First-principles data

According to PBEsol at r2SCAN's lattice, C_Si-Cu_i in alpha-quartz SiO2 (charge 0, C1 symmetry, local vibrational mode: the 2nd highest of 3, mainly a stretch of O-C) (remark: its lab check passed, but had no case like this) has a vibrational frequency in the harmonic approximation of 1384 1/cm.
At the PBEsol level, the band of the rock of CH3 bonded to two Rh (the lower in wavenumber of 2 such; one mode per cell) at the reacting site after the step AlMe3 → AlMe2* + Me* on clean Rh(111) (1.0 nm² cell) (remark: such values missed their lab check in r2SCAN+rVV10; the product may have lower forms) shows a vibrational frequency in the harmonic approximation of 622 1/cm.
At the r2SCAN level, Al on Ti's site next to N on O's site in anatase TiO2 (I41/amd) (charge +1, C1 but nearly Cs symmetry, local vibrational mode: the only one, mainly a stretch of O-N) (remark: its lab check passed, but had no case like this) shows a vibrational frequency in the harmonic approximation of 1152 1/cm, a harmonic vibrational frequency with the defect's ¹⁴N replaced by ¹⁵N of 1132 1/cm and a harmonic vibrational frequency with ¹⁸O substituted for ¹⁶O at an O site 1.34 Å from the defect N atom of 1121 1/cm.
At the rev-vdW-DF2 level, the band of the O-H stretch of OH bonded to Hf (one mode per cell) at the reacting site before the step O-H* + ZrCl4 → O-ZrCl3* + HCl on hydroxylated (-111) surface of monoclinic HfO2 with 2.3 terminal OH/nm² and 2.3 bridging OH/nm² (1.3 nm² cell) (remark: such values missed their lab check in r2SCAN+rVV10) shows a vibrational frequency in the harmonic approximation of 3684 1/cm.